{"compound": "a parallel bilayer of GeI2 in AbC BcA stacking", "system": "sites lettered from the bottom, anions in capitals", "method": "rev-vdW-DF2", "remark": "not checked against measurements; sensitive to the choice of valence shells", "stacking energy relative to AbC AbC [meV per unit cell]": 5.05, "vertical separation between the closest atomic planes of neighboring layers [Å]": 3.407}
{"compound": "a bilayer of PtSSe (Se-Pt-S from the bottom) on PtS2 midway between AbC AbC and AbC BcA stacking", "system": "sites lettered from the bottom, anions in capitals, strained to a common lattice", "method": "HSE06-D3(BJ) on r2SCAN+rVV10 geometries", "remark": "not checked against measurements; sensitive to the layer spacing, which this method didn't relax", "stacking energy relative to AbC AbC [meV per unit cell]": 58.69}
{"compound": "bilayer of BiTeCl (Te-Bi-Cl from the bottom) in AbC BcA stacking", "system": "sites labeled bottom to top, uppercase for anions and lowercase for cations", "method": "HSE06-D3(BJ) on r2SCAN+rVV10 geometries", "remark": "not checked against measurements; sensitive to the layer spacing, which this method didn't relax", "stacking energy relative to AbC AbC [meV per unit cell]": 9.94}
{"compound": "PtSSe/ZrS2 heterobilayer (PtSSe on top, ordered Se-Pt-S from the bottom) at the midpoint between the AbC AbC and AbC BcA stackings", "system": "anion positions in capital letters, lowest plane first, strained to remove the lattice mismatch", "method": "DFT-LDA", "remark": "not checked against measurements", "stacking energy relative to AbC AbC [meV per unit cell]": 39.31, "vertical separation between the closest atomic planes of neighboring layers [Å]": 2.947, "out-of-plane potential difference (top minus bottom, in vacuum) [mV]": -520.4}
{"compound": "parallel bilayer of CdCl2 on ZrSe2 with its upper layer shifted 7/12 of the cell's long diagonal from AbC CaB stacking", "system": "commensurate cell strained to a common lattice, A/B/C lettering from the lowest plane up, upper case for anions, AbC AbC at a shift of 1/3", "method": "r2SCAN+rVV10", "remark": "not checked against measurements", "stacking energy relative to AbC AbC [meV per unit cell]": 13.74, "vertical separation between the closest atomic planes of neighboring layers [Å]": 3.189, "out-of-plane potential difference (top minus bottom, in vacuum) [mV]": 35.7}
{"compound": "SnSSe/ZrS2 heterobilayer (SnSSe on top, ordered S-Sn-Se from the bottom) at the midpoint between the AbC AbC and AbC BcA stackings", "system": "anion positions in capital letters, lowest plane first, strained to remove the lattice mismatch", "method": "r2SCAN+rVV10", "remark": "not checked against measurements", "stacking energy relative to AbC AbC [meV per unit cell]": 21.30, "vertical separation between the closest atomic planes of neighboring layers [Å]": 3.154, "out-of-plane potential difference (top minus bottom, in vacuum) [mV]": 297.9}
{"compound": "a bilayer of ZrSSe (Se-Zr-S from the bottom) on ZrS2 in AbC BcA stacking", "system": "sites lettered from the bottom, anions in capitals, strained to a common lattice", "method": "r2SCAN+rVV10", "remark": "not checked against measurements", "stacking energy relative to AbC AbC [meV per unit cell]": 23.33, "vertical separation between the closest atomic planes of neighboring layers [Å]": 3.193, "out-of-plane potential difference (top minus bottom, in vacuum) [mV]": 79.7, "frequency of the shearing vibration between rigid layers [cm-1]": 12.2, "ω_LBM (rigid layers) [cm-1]": 35.1, "bottom-to-top interlayer electron transfer Δn [×10¹² cm⁻²]": -0.83}
{"compound": "a bilayer of SnSSe (S-Sn-Se from the bottom) on SnSe2 in AbC CaB stacking", "system": "sites lettered from the bottom, anions in capitals, strained to a common lattice", "method": "r2SCAN+rVV10", "remark": "not checked against measurements", "stacking energy relative to AbC AbC [meV per unit cell]": 84.22, "vertical separation between the closest atomic planes of neighboring layers [Å]": 3.816, "out-of-plane potential difference (top minus bottom, in vacuum) [mV]": 312.2}
{"compound": "SnSSe (S-Sn-Se from the bottom) on SnS2 bilayer in AbC BcA stacking", "system": "anion positions in capital letters, lowest plane first, strained to remove the lattice mismatch", "method": "DFT-LDA", "remark": "not checked against measurements", "stacking energy relative to AbC AbC [meV per unit cell]": 28.69, "vertical separation between the closest atomic planes of neighboring layers [Å]": 2.886, "out-of-plane potential difference (top minus bottom, in vacuum) [mV]": 294.1, "frequency of the shearing vibration between rigid layers [cm-1]": 16.6, "ω_LBM (rigid layers) [cm-1]": 31.1}
{"compound": "a parallel bilayer of CdCl2 midway between AbC AbC and AbC BcA stacking", "system": "sites lettered from the bottom, anions in capitals", "method": "DFT-LDA", "remark": "not checked against measurements", "stacking energy relative to AbC AbC [meV per unit cell]": 11.27, "vertical separation between the closest atomic planes of neighboring layers [Å]": 2.980}
{"compound": "bilayer with HfSe2 below and HfSSe above, AbC CaB stacking, HfSSe layered S-Hf-Se from the bottom", "system": "anion positions in capital letters, lowest plane first, strained to remove the lattice mismatch", "method": "DFT-LDA", "remark": "not checked against measurements; rough, as the gap is nearly or fully closed", "stacking energy relative to AbC AbC [meV per unit cell]": 75.11, "vertical separation between the closest atomic planes of neighboring layers [Å]": 3.443, "out-of-plane potential difference (top minus bottom, in vacuum) [mV]": -78.1}
{"compound": "HfSSe (Se-Hf-S from the bottom) on HfS2 bilayer in AbC BcA stacking", "system": "anion positions in capital letters, lowest plane first, strained to remove the lattice mismatch", "method": "HSE06-D3(BJ) on r2SCAN+rVV10 geometries", "remark": "not checked against measurements; sensitive to the layer spacing, which this method didn't relax", "stacking energy relative to AbC AbC [meV per unit cell]": 32.69}